{"formula": "La₃SnC₂", "sg": "I4/mmm", "xc": "SCAN", "remark": "doubtful: it includes the strain energy of another functional's geometry", "E_form [eV per atom]": -0.25}
{"formula": "CaLaFe4Ge4", "sg": "P4/mmm", "xc": "MS-PBEl", "remark": "doubtful: it includes the strain energy of another functional's geometry", "E_form [eV per atom]": -0.39}